When a C atom (in C5H5Mg; bonded to H, 2 C and Mg; one of 5 alike) of reacted MgCp2 (split into C5H5Mg (on O) and C5H5 (on Si)) on dried a-SiO$_{2}$ slab with a free OH coverage of 1.4 nm⁻² and strained Si exposed at the surface (coverage 0.69 per nm²) is calculated with PBEsol ΔSCF on r²SCAN+rVV10 geometries (remark: its lab check passed, but had no case like this; one small patch, and a learned potential made the glass; the surface is metastable, as it has a lower form; other products may be lower), the carbon 1s ionisation energy referred to the adsorbate-free surface's vacuum level after calibration against a single measured line is 290.33 eV.
We ran rev-vdW-DF2 on the bond scission of adsorbed CH$_{2}$CCHC(CH$_{2}$)O that gives CH$_{2}$CCHCCH$_{2}$* and O* on molybdenum (111) and found that its r(C···O) of the scissile bond in the transition structure is 1.84 Å, its abs(ν$_{imag}$) at the TS, rigid slab is 469 cm⁻¹, its Q$_{ads}$^TS (Bader, net) is -2.19 e and its E$_{ZPE}$(TS) − E$_{ZPE}$(IS) is -0.07 eV.
We ran r²SCAN+rVV10 on polar orthorhombic (Pca21) ZrO2 with C on 6.25% of the cation sites (stress-free, one quasi-random Zr30C2O64 cell, single domain, axis 1 the long one and 3 along the polarization as counted from fluorite) and found that its clamped-ion e33 is 0.57 C/m2, its piezoelectric tensor component e33, internal-displacement contribution is -1.44 C/m2 and its clamped-ion elastic constant C33 is 442 GPa.
We ran DFT-r2SCAN on B in an interstitial site at the commensurate Al$_{3}$Sc(111)/TaN(0001) interface, TaN in the WC-type structure with Ta termination (one solute atom per 0.87 nm², matched at 1:4 surface cells, rotated by 0°, TaN strained by -1.6% and -1.6%) (remark: this method missed its lab check; an idealized interface, with no sites tried inside the TaN; the host has moments that may be an artifact; the conductor would break within itself first) and found that its Rice-Wang embrittlement energy per solute atom, signed negative for embrittlers and positive for cohesion enhancers, solute ending up on the TaN fracture surface is -0.54 eV and its solute effect on work of separation, ΔW$_{sep}$ per unit area, solute on the TaN cleavage surface is -0.10 J m-2.
When wurtzite AlN containing 16.7 at.% gadolinium relative to total cations ((0001) film at +3% biaxial strain, one quasi-random Al40Gd8N48 cell, lowest unconstrained path found for polarization reversal in 48 formula units) is calculated with DFT (LDA) (remark: not checked against measurements), the ferroelectric switching barrier is 54.7 meV per formula unit.
When ion-pair production in the gas phase (e + SiClBrI → SiClI⁺ + Br⁻ + e) is calculated with PBE0-D3(BJ)//ωB97X-D3(BJ) (remark: not checked against measurements), the thermochemical threshold at 0 K is 8.10 eV.
We ran LAK on r²SCAN geometries on an O atom (bonded to 1 Ga and 3 Zn; 3.73 Å from the defect) at interstitial H (charge -1; as H on metal; nearest metals Zn at 1.7 Å, Zn at 1.8 Å, Ga at 2.5 Å, Zn at 3.1 Å and Ga at 3.3 Å) in amorphous oxide of Ga and Zn in the atomic ratio 1:1 (remark: such values missed their lab check; a learned potential made the glass; usually not the lowest form at this charge) and found that its C_Q(¹⁷O) is 2.68 MHz.
When w-Al$_{0.67}$Sc$_{0.33}$N with 12.5% Hf and 4.17% compensating vacancies on the cation sublattice (stress-free, one quasi-random Al24Sc16Hf6N48 cell, single domain) is calculated with DFT-PBEsol (remark: not checked against measurements), the stiffness matrix element C11 is 262 GPa, the stiffness matrix element C12 is 161 GPa, the stiffness matrix element C13 is 133 GPa, the stiffness matrix element C33 is 138 GPa and the stiffness matrix element C44 is 110 GPa.
We ran scalar-relativistic r²SCAN on an isolated pair of neutral Al and Ir atoms (lowest electronic state found, classical scattering by the repulsive part of the potential, Ir striking Al at rest, by laboratory energy) (remark: not checked against measurements) and found that its nuclear stopping cross-section S$_{n}$(E) at E = 812 eV is 671 eV Å², its nuclear stopping cross-section S$_{n}$(E) at E = 2437 eV is 1250 eV Å², its nuclear stopping cross-section S$_{n}$(E) at E = 8124 eV is 2180 eV Å² and its nuclear stopping cross-section S$_{n}$(E) at E = 24372 eV is 3310 eV Å².
We ran a collision-limit estimate on ωB97M-V//PBE0-D3(BJ) on the gas-phase reaction GeMe3I → GeMe3 + I (remark: not checked against measurements) and found that its log10 k$_{∞}$ (s⁻¹), upper bound, 200 °C is -15.9, its log10 k$_{∞}$ (s⁻¹), upper bound, 300 °C is -10.2 and its log10 k$_{∞}$ (s⁻¹), upper bound, 400 °C is -6.3.
We ran r²SCAN+rVV10 on antipolar Pbca-ZrO$_{2}$ with 6.25% Ce on the cation sublattice and sequential dopant filling of adjacent (010) cation planes (indexed in the polar cell) (stress-free, Zr30Ce2O64 cell) and found that its mean Bader charge on Ce atoms is 2.41 e, its mean Bader charge on Zr atoms is 2.69 e and its mean Bader charge on O atoms is -1.34 e.
When the reaction TiBr4* + AlI2* → AlBrI2* + TiBr3* on Al-terminated γ-TiAl(110) is calculated with optB88-vdW//rev-vdW-DF2 (remark: this method puts whole depositions too far uphill), the ΔE$_{rxn}$ (species adsorbed separately) is 0.26 eV.
When SiCl$_{2}$F(ads) on NiSi(111) with Ni/Si termination is calculated with rev-vdW-DF2 (remark: this method missed its lab check), the ΔE$_{f}$ [HF(g)/SiH$_{4}$(g)/HCl(g)/H$_{2}$(g) reference] is -3.90 eV.
When a freestanding (110) thin film (t = 1.8 nm) of cubic titanium nitride (TiN) in Fm-3m, No. 225 (12 atomic layers) is calculated with PBEsol on rescaled r²SCAN geometries (remark: this method missed its lab check on elements' work functions), the electron work function is 3.12 eV.
When an isolated pair of neutral V and Nb atoms (lowest electronic state found, relative to the separate atoms) is calculated with scalar-relativistic ωB97M-V (remark: not checked against measurements), the interatomic potential at 1.2 Å is 32.82 eV, the interatomic potential at 1.3 Å is 17.55 eV, the interatomic potential at 1.4 Å is 8.442 eV, the interatomic potential at 1.5 Å is 3.360 eV, the interatomic potential at 1.6 Å is 0.544 eV and the interatomic potential at 1.8 Å is -1.316 eV.
We ran r²SCAN with semicore states on an O atom (bonded to 2 In, 1 Ga and 1 Zn at 1.84 to 2.31 Å) in InGaZnO$_{4}$ (amorphous) (defect-free, quenched sample 1) (remark: such values missed their lab check; a learned potential made the glass) and found that its C_Q(¹⁷O) is 4.52 MHz.